Simulation summary

With r²SCAN, we obtain for Mn5FeN2 in Cmmm a formation energy per atom of -0.33 eV atom⁻¹. With r2SCAN+U, we obtain for NiRe2O8 in P2_13 a computed E_gap of 4.18 eV. With GGA-PBEsol, we obtain for a RbBa7Sc4Nb4O24(210) slab in P-43m a surface energy of 1.24 J/m². With r2SCAN+rVV10, we obtain for the (12-32) surface of PtOsP8F24 in R3m a surface energy of 0.10 J/m². Calculations on the (21-1) surface of Hf6Ge11 in P1 with r²SCAN yield a surface energy of 1.37 J/m². Calculations on Ge7As6 in C2/m with r²SCAN yield a modulus of rigidity of 13 GPa and a modulus of elasticity of 30 GPa. With HSE, we obtain for trirutile-type NiTa2O6 a formation energy per atom of -2.65 eV atom⁻¹. With r²SCAN, we obtain for Rb2TiO3 in C2/m a total magnetic moment per atom of 0.00 μ_B/atom. With r²SCAN, we obtain for a wurtsalt ZnZrN2(11-20) slab a surface energy of 1.60 J/m². Calculations on a Bi12AuTa3O28(1-10) slab in P1 with r²SCAN (remark: perhaps lowered by a distortion) yield a surface energy of 0.62 J/m². Calculations on WMo3BC3 in P-6m2 with r²SCAN yield an atomic volume of 10.6 Å³ per atom. Calculations on Mg2ZrO4 in P4_122 with r²SCAN yield an atomic volume of 11.8 Å³ per atom. Calculations on TiGe7Si8S32 in P-4 with r2SCANh yield a computed energy gap including spin-orbit interaction of 2.80 eV, a D_calc of 2.68 g/cm³ and an energy above the lowest-energy combination of other phases of 33 meV per atom. With r²SCAN, we obtain for LaCuAl3 in C2/m a D_calc of 4.79 g/cm³, an energy above the lowest-energy combination of other phases of 37 meV per atom, an atomisation energy per atom of 4.20 eV atom⁻¹ and a DOS(EF) of 0.29 per eV per atom. Calculations on the (101) surface of NaTi2Ta2N5 in C2/m with GGA-PBEsol yield a surface energy of 1.13 J/m². With r2SCAN+rVV10, we obtain for Li2Ba2AgAsTe2 in P6_3mc a D_calc of 5.16 g/cm³, an energy above the lowest-energy combination of other phases of 41 meV per atom and an atomisation energy per atom of 3.66 eV atom⁻¹.